DFT results

VGe2Sb (R3m), -0.8% biaxial strain in the (0001) plane by DFT (PBEsol) => ε⊥ (normal to the (0001) plane) 0.622 %
InBNSb (P3m1), -1.2% biaxial strain in the (0001) plane by DFT (r2SCAN) => ε⊥ (normal to the (0001) plane) 0.393 %
AlGa2InSe6 (R3), +0.8% biaxial strain in the (0001) plane by DFT (PBEsol) => ε⊥ (normal to the (0001) plane) -0.588 %
Nb3Mo3CoAg (R3), +0.75% biaxial strain in the (0001) plane by DFT (PBE) => ε⊥ (normal to the (0001) plane) -0.914 %
BaHfSi3O9 (P-6c2), +0.8% biaxial strain in the (0001) plane by DFT (r2SCAN) => ε⊥ (normal to the (0001) plane) -0.655 %
GaInAs2 (R-3m), +0.8% biaxial strain in the (0001) plane by DFT (PBE) => ε⊥ (normal to the (0001) plane) -1.082 %
wurtzite BN, +3% biaxial strain in the (0001) plane by DFT (PBE) => ε⊥ (normal to the (0001) plane) -0.313 %
Ba2BiTaO6 (R-3), -1% biaxial strain in the (0001) plane by DFT (PBE) => ε⊥ (normal to the (0001) plane) 1.034 %
19H-SiC, -1.2% biaxial strain in the (0001) plane by DFT (PBE) => ε⊥ (normal to the (0001) plane) 0.234 %
InGaPSb (P3m1), +2% biaxial strain in the (0001) plane by DFT (PBE) => ε⊥ (normal to the (0001) plane) -0.883 %
SnZrHfS6 (P3m1), -1% biaxial strain in the (0001) plane by PBE+D3(BJ) => ε⊥ (normal to the (0001) plane) 0.492 %
MoSeTe (R3m), -2.4% biaxial strain in the (0001) plane by PBE+D3(BJ) => ε⊥ (normal to the (0001) plane) 1.568 %